DFT results

1. cubic CoSi$_{2}$ (110) contact to rhombohedral RbSmO$_{2}$ (10$\bar{1}$4), coincidence cell 3: r²SCAN+rVV10 with HSE06 band edges (remark: this method failed a lab check: a barrier's change between two metals on one substrate; 4f levels left out) Schottky barrier to the conduction band 2.56 eV, Schottky barrier to the valence band 2.32 eV
2. tetragonal W$_{5}$Si$_{3}$ (110) contact to monoclinic SrBi$_{2}$O$_{4}$ (100): r²SCAN+rVV10 with HSE06 band edges (remark: this method failed a lab check: a barrier's change between two metals on one substrate) Schottky barrier to the conduction band 0.589 eV, Schottky barrier to the valence band 2.94 eV
3. orthorhombic Cu$_{2}$GeTe$_{3}$ (101) contact to hexagonal K$_{3}$Bi (10$\bar{1}$0): r²SCAN+rVV10 with HSE06 band edges (remark: this method failed a lab check: a barrier's change between two metals on one substrate) Schottky barrier to the conduction band 0.124 eV
4. Ag (001) in contact with zircon-structured HfSiO$_{4}$ (100): r²SCAN+rVV10 with HSE06 band edges Schottky barrier to the conduction band 2.58 eV
5. interface between Sb and InGaP$_{2}$ (110): r²SCAN with HSE06 band edges (remark: this method failed a lab check: a barrier's change between two contacts on one III–V crystal; this method failed a lab check: a barrier's change between two nitrides or other such compounds on Si or Ge) Schottky barrier to the conduction band 0.842 eV, Schottky barrier to the valence band 0.891 eV
6. interface between EuSi$_{2}$ and Ge (100): r²SCAN with HSE06 band edges Schottky barrier to the conduction band 0.444 eV, Schottky barrier to the valence band 0.209 eV
7. Fm-3m VN(100) on Pnma YAlO3(001), fit 2: r²SCAN+rVV10 with HSE06 band edges (remark: this method failed a lab check: a barrier's change between two metals on one substrate) Schottky barrier to the conduction band 3.11 eV, Schottky barrier to the valence band 4.25 eV
8. hexagonal Hf$_{5}$Al$_{3}$N (0001) contact to orthorhombic RuGa$_{2}$ (001): r²SCAN+rVV10 with HSE06 band edges (remark: this method failed a lab check: a barrier's change between two metals on one substrate) Schottky barrier to the conduction band 0.820 eV, Schottky barrier to the valence band -0.231 eV
9. orthorhombic ScGe (010) contact to cubic CuCl (110): r²SCAN+rVV10 with HSE06 band edges (remark: this method failed a lab check: a barrier's change between two metals on one substrate) Schottky barrier to the conduction band 0.247 eV, Schottky barrier to the valence band 2.12 eV
10. fcc Co (111) contact to cubic CdTe (110): r²SCAN+rVV10 with HSE06 band edges (remark: this method failed a lab check: a barrier's change between two metals on one substrate) Schottky barrier to the conduction band 0.0579 eV, Schottky barrier to the valence band 1.23 eV; vs experiment: Co on CdTe: Schottky barrier for electrons = 0.7 eV (single crystal, n-type, chemically etched (Br in methanol) surface, approximate, I-V)
11. TaN (10$\bar{1}$1) (P$\bar{6}$m2) contact to tetragonal BaSe$_{3}$ (101): r²SCAN+rVV10 with HSE06 band edges (remark: this method failed a lab check: a barrier's change between two metals on one substrate) Schottky barrier to the conduction band 0.695 eV, Schottky barrier to the valence band 1.16 eV
12. fcc Co (111) contact to cubic Rb$_{2}$TeCl$_{6}$ (111): r²SCAN+rVV10 with HSE06 band edges (remark: this method failed a lab check: a barrier's change between two metals on one substrate) Schottky barrier to the conduction band 1.37 eV, Schottky barrier to the valence band 1.70 eV
13. hexagonal C (0001) contact to rhombohedral CaUO$_{4}$ (01$\bar{1}$2): r²SCAN+rVV10 with HSE06 band edges (remark: this method failed a lab check: a barrier's change between two metals on one substrate) Schottky barrier to the conduction band 0.725 eV, Schottky barrier to the valence band 2.86 eV
14. interface between Pb and CdSe (0001): r²SCAN with HSE06 band edges (remark: this method failed a lab check: a barrier's change between two contacts on one III–V crystal; this method failed a lab check: a barrier's change between two nitrides or other such compounds on Si or Ge) Schottky barrier to the conduction band -0.248 eV, Schottky barrier to the valence band 1.66 eV
15. Pm-3m BaMoO3(111) on P63/mmc MoTe2(0001): r²SCAN+rVV10 with HSE06 band edges (remark: this method failed a lab check: a barrier's change between two metals on one substrate) Schottky barrier to the conduction band 0.506 eV, Schottky barrier to the valence band 0.702 eV
16. fcc Cu (100) contact to monoclinic ZnAs$_{2}$ (100): r²SCAN+rVV10 with HSE06 band edges (remark: this method failed a lab check: a barrier's change between two metals on one substrate) Schottky barrier to the conduction band 0.501 eV, Schottky barrier to the valence band 0.379 eV; vs experiment: Cu on ZnAs2: Schottky barrier for holes = 0.2 eV (single crystal, p-type, undoped)